Calculated properties

a-Si$_3$N$_4$ with 4.3 NH$_2$/nm² and 4.3 NH/nm², tetrakis(ethylmethylamido)hafnium adsorbed on a full inhibitor layer of acetic acid (bound by AcOH + NH2* → C2H3O2* + NH3; 4.3 per nm²), 1.16 nm² cell by HSE06-D3(BJ)//r2SCAN+rVV10 (remark: not checked against measurements; crowded by its periodic images; one patch of a glass that a learned potential made; the slab has a lower form) -> molecular adsorption energy (negative if bound) -0.99 eV
the gas-phase reaction GaMe2I → GaMe2 + I by a collision-limit estimate on ωB97M-V//PBE0-D3(BJ) (remark: not checked against measurements) -> log10 of an upper bound on the high-pressure rate constant in s⁻¹ (200 °C) -18.7, log10 of an upper bound on the high-pressure rate constant in s⁻¹ (300 °C) -12.6, log10 of an upper bound on the high-pressure rate constant in s⁻¹ (400 °C) -8.3
the reaction Co(iPr-amd)* + H* → Co* + HiPr-amd* on Al/Co-terminated CoAl(110), HiPr-amd: N,N'-diisopropylacetamidine, iPr-amd: N,N'-diisopropylacetamidinate by rev-vdW-DF2 (remark: the saddle is only one stage's, and another may be higher; DFT didn't follow the whole path) -> Co-N distance in the transition state (breaking bond) 2.05 Å, N-H distance in the transition state (forming bond) 1.44 Å, magnitude of the transition state's imaginary frequency (rigid slab) 1204 cm-1, net Bader charge on the adsorbate in the transition state -0.63 e, zero-point correction to the forward barrier -0.03 eV
a-InGaZnO (In:Ga:Zn = 4:1:1), O atom (neighbours In at 2.06 Å (which has 4 O), Ga at 2.14 Å (5 O), In at 2.19 Å (5 O), Zn at 2.28 Å (5 O); 2.59 Å from the defect) at an O vacancy (charge +2; the missing O was bonded to 3 In and 1 Ga; nearest metals In at 2.2 Å, In at 2.4 Å, Ga at 2.6 Å, In at 2.8 Å and In at 3.8 Å) by DFT-r2SCAN (remark: such values missed their lab check; a learned potential made the glass; the sign means little, as η is near 1) -> quadrupole coupling C_Q of ¹⁷O 3.88 MHz, field-gradient asymmetry η 0.95
fragmentation of surface-bound Al(CH$_3$CH(CH$_2$)CH$_3$)3F into Al(CH$_3$CH(CH$_2$)CH$_3$)2F and CH$_3$CH(CH$_2$)CH$_3$ adsorbates on the (110) face of IrAl with a mixed aluminum–iridium top layer by harmonic transition-state theory on RPBE//rev-vdW-DF2 (remark: a bond is so stretched that an adsorbate may be little more than its pieces; the barrier may be far too high, as the path may not begin at the reactant's lowest pose; the path may not begin at the reactant's pose) -> log10 of the forward rate constant in s⁻¹ (200 °C) 5.8, log10 of the forward rate constant in s⁻¹ (300 °C) 7.2, log10 of the forward rate constant in s⁻¹ (400 °C) 8.1, log10 of the backward rate constant in s⁻¹ (300 °C, per site at unit coverages) -2.7
orthorhombic La$_3$Ni$_4$Si$_4$ in Immm, r2SCAN structure, axes a < b < c by DFT-HSE06 -> ballistic conductance per area (across the (001) plane) 0.297 ×10¹⁵ S/m², ballistic conductance per area (across the (100) plane) 0.529 ×10¹⁵ S/m², ballistic conductance per area (across the (010) plane) 0.479 ×10¹⁵ S/m², ballistic conductance per area (across the (110) plane) 0.504 ×10¹⁵ S/m², ballistic conductance per area (across the (101) plane) 0.525 ×10¹⁵ S/m², ballistic conductance per area (across the (011) plane) 0.478 ×10¹⁵ S/m²
Ar + Ti system (two neutral atoms in free space), lowest electronic state found, relative to the separate atoms by scalar-relativistic CCSD(T) (remark: not checked against measurements; less sure, as one determinant describes the pair poorly) -> interaction energy (0.6 Å apart) 519.6 eV
wurtzite GaN co-doped with Mg (12.5% of cation sites) and Ti (12.5% of cation sites), stress-free, one quasi-random Ga36Mg6Ti6N48 cell by DFT-HSE06 (remark: this method missed its lab check) -> calculated band gap (counting any defect levels) 2.80 eV
aqueous SiH(GeH$_3$)F-GeH$_3$ + F⁻ reaction (Si–Ge cleavage, SiGe cluster model), 3 further explicit waters, etchant at 1 mol/L, associative path by PBE0-D3(BJ)/SMD//B3LYP-D4 (remark: this method missed its lab check; the change with temperature is unreliable; ωB97M-V's barriers for Ge and SiGe are far above those from measured etch rates) -> log10 of the Eyring rate per bond in s⁻¹ (80 °C, 1 mol/L of etchant) 3.8
tetragonal CaGe$_2$Rh$_2$ in I4/mmm, (110) top surface, current along [1-10], single crystal with fully diffuse surfaces by r2SCAN + a Boltzmann size-effect model (remark: not checked against measurements; its bulk resistivity comes from a calculation that missed its lab check) -> square-wire resistivity at 295 K (5 nm wide) 63.5 μΩ cm, square-wire resistivity at 295 K (10 nm wide) 40.0 μΩ cm, square-wire resistivity at 295 K (20 nm wide) 28.0 μΩ cm
organosilicate glass (SiCOH) with CH3/Si = 1/3 (Si$_{30}$C$_{10}$O$_{55}$H$_{30}$ model), one CO molecule, at one cell's lowest site, centred 2.58 Å from the nearest atom of the undisturbed glass, closest contact C to H 2.69 Å by r2SCAN+rVV10 (remark: not checked against measurements; the glass is a bond-switching model) -> solution energy (from the free gas, negative if bound) -0.25 eV, zero-point correction to the solution energy 0.03 eV
(0001)-oriented wurtzite Al$_{0.67}$Sc$_{0.33}$N between shorted (111)-oriented platinum electrodes, 8 cation planes thick, ordered alloy with zigzag chains of the rarer cation, fcc Pt strained to fit the film, abrupt single-domain model, with 2/3 N added for each outermost cation at its top interface, polarized away from the top interface by spin-polarized r2SCAN+rVV10 on geometries relaxed without spin (remark: the same calculation in HSE06 missed its lab check; an electrode reconstructed) -> electron barrier (interface that the polarization points away from) 2.33 eV, electron barrier (interface that the polarization points toward) 2.13 eV, hole barrier (interface that the polarization points away from) 0.94 eV, hole barrier (interface that the polarization points toward) 1.14 eV
gaseous Lu(NH2)3 by PBE0-D3(BJ) -> dipole moment 0.00 D, HOMO energy -6.48 eV, calculated HOMO-LUMO gap 5.21 eV, zero-point energy 189.6 kJ/mol, standard entropy at 298 K 358 J/(mol K), harmonic wavenumber of the strongest infrared band 496 cm-1
WSi2 in I4/mmm, Ni migration by the vacancy mechanism, on Si's site, paired with a vacancy of Si by optB86b-vdW on r2SCAN geometries (remark: not checked against measurements; a lower, disordered structure isn't counted; activation energies built on it missed their lab check) -> migration barrier (within the (001) plane) 0.50 eV, upper bound on the migration barrier (in all three dimensions) 2.17 eV, top of the highest hop in which the guest moves (above the lowest guest-vacancy pair) 0.50 eV
amorphous InGaZnO4 (cooled at 3 K/ps), In atom (with a share of the trapped electrons; neighbours O at 2.19, 2.24, 2.29 and 2.33 Å; H at 1.96 Å; nearest metal In at 2.93 Å; 1.81 Å from the defect) at an O vacancy holding one H (charge -1; as H on metal; the missing O was bonded to 2 In and 1 Zn; nearest metals In at 1.8 Å, In at 1.8 Å, Zn at 2.0 Å, Ga at 3.0 Å and Ga at 3.4 Å) by LAK on r2SCAN geometries (remark: such values missed their lab check, which had only other elements; a learned potential made the glass; metals trap two of the electrons, and in HSE06 such forms are almost never as stable as charge +1) -> quadrupole coupling C_Q of ¹¹⁵In 142 MHz, field-gradient asymmetry η 0.37
Al_In + H near the interface of amorphous Al$_2$O$_3$ on amorphous In$_3$GaZn$_2$O$_8$, 2.3 Å into the amorphous In3GaZn2O8 from interface 1 by DFT-HSE06 (remark: one site in one model; not checked against measurements) -> binding energy (positive if bound) relative to a free H atom (charge +1 before and after) 5.14 eV, binding energy (positive if bound) relative to a free H atom (charge 0 before and after) 2.10 eV, binding energy (positive if bound) relative to a free H atom (Fermi level at the VBM of amorphous In3GaZn2O8) 3.99 eV, binding energy (positive if bound) relative to a free H atom (Fermi level at mid-gap of amorphous In3GaZn2O8) 4.90 eV, binding energy (positive if bound) relative to a free H atom (Fermi level at the CBM of amorphous In3GaZn2O8) 3.76 eV
3C-SiC in F-43m, vacancy of C, 3C polytype, charge +1, spin 1/2, about Cs symmetry, nucleus: Si with 3 C at 1.86 to 1.90 Å, 3.04 Å from the atom with the most spin by DFT-HSE06 -> net spin on the atom (in its Voronoi cell) 0.143 electrons, net s spin on the atom (in its PAW sphere) 0.012 electrons, net p spin on the atom (in its PAW sphere) 0.043 electrons, net d spin on the atom (in its PAW sphere) 0.007 electrons
a free-standing (111) film of 3 cation layers cut from polar orthorhombic (Pca21) ZrO2, polar axis c, bare by r2SCAN+rVV10 (remark: not checked against measurements) -> mean bond length of O bound to 2 cations (at the polarization's negative face) 2.00 Å, mean Bader charge of O bound to 2 cations (at the polarization's negative face) -1.25 e, mean bond length of O bound to 3 cations (at the polarization's negative face) 2.16 Å, mean Bader charge of O bound to 3 cations (at the polarization's negative face) -1.34 e, mean bond length of O bound to 4 cations (at the polarization's negative face) 2.21 Å, mean Bader charge of O bound to 4 cations (at the polarization's negative face) -1.34 e
gas-phase reaction WH2Cp2 → WHCp2 + H by PBE0-D3(BJ) (remark: not checked against measurements) -> reaction enthalpy at 298 K 299.1 kJ/mol, reaction entropy at 298 K and 1 bar 126 J/(mol K)
supported Rh_4 cluster on a single layer of MoS$_2$, lowest form found, unreacted with the surface by DFT-PBEsol (remark: the same calculation in r2SCAN+rVV10 missed its lab check) -> binding energy per atom against isolated adatoms (positive if bound) 0.68 eV, energy per atom relative to the bulk metal 2.14 eV, binding energy per atom against free atoms (positive if bound) 4.53 eV, energy to split into adsorbed clusters of 2 and 2 atoms 1.20 eV
cubic Al$_3$Sc in Pm$\bar{3}$m, Li$_{\mathrm{Al}}$ center, rich limits set by the pure elements or spontaneous vacancies, ignoring other compounds by RPBE on r2SCAN geometries (remark: not checked against measurements) -> solution energy (Al-rich, Li from bulk Li) 0.22 eV, solution energy (Sc-rich, Li from bulk Li) -0.36 eV
W at the coincidence-site interface formed by Ru(0001) and 3C-SiC(111) with Si termination, substituting on the most compressed Ru site, one solute atom per 0.76 nm², matched at 4:3 surface cells, rotated by 30°, SiC strained by 1.4% and 1.4% by DFT-r2SCAN (remark: not checked against measurements; an idealized interface, with no sites tried inside the SiC) -> segregation energy from a substitutional site in bulk Ru (negative if bound) -0.03 eV
single Ru atom on freestanding 1H-TaS$_2$ monolayer with an S divacancy formed by removing the top and bottom S atoms of one column by rev-vdW-DF2 (remark: the same calculation in r2SCAN+rVV10 missed its lab check) -> binding energy (at its deepest site, against the free atom, positive if bound) 7.36 eV, energy relative to the free atom (at the transition state for passing through) -5.27 eV, energy relative to bulk Ru (at its deepest site) -0.20 eV, energy relative to bulk Ru (at the transition state for passing through) 1.89 eV, energy relative to an adatom on the pristine sheet (at its deepest site) -2.06 eV, energy relative to an adatom on the pristine sheet (at the transition state for passing through) 0.03 eV
rhombohedrally stacked 8-layer MoSe$_2$ with the layer sequence AbA BcB CaC AbA BcB CaC AbA BcB, sites lettered from the bottom, anions in capitals by optB86b-vdW (remark: not checked against measurements) -> mean electrostatic potential at layer 2's atoms minus layer 1's (from the bottom) -42.2 mV, mean electrostatic potential at layer 3's atoms minus layer 2's (from the bottom) -52.4 mV, mean electrostatic potential at layer 4's atoms minus layer 3's (from the bottom) -52.4 mV, mean electrostatic potential at layer 5's atoms minus layer 4's (from the bottom) -52.3 mV, mean electrostatic potential at layer 6's atoms minus layer 5's (from the bottom) -52.3 mV, mean electrostatic potential at layer 7's atoms minus layer 6's (from the bottom) -52.5 mV